DFT results

Formula & Case & Theory & Remark & Smallest-magnitude principal value of the ⁹¹Zr hyperfine tensor [MHz] & Zirconium-91 principal hyperfine coupling (intermediate in magnitude) [MHz] & Largest-magnitude principal value of the ⁹¹Zr hyperfine tensor [MHz] \\
\hline
monoclinic ZrO2 & Cl_O–La_Zr center, charge +1, spin 1/2, on the O site with 3 Zr at a mean 2.09 Å, about C1 symmetry, nucleus: Zr with 7 O at 2.06 to 2.26 Å, 2.26 Å from the atom with the most spin & HSE06 & this charge is never the stable one; the isotropic part is numerically unsure by about 3 MHz; the isotropic part lacks core polarization & 6.52 & 6.73 & 7.72 \\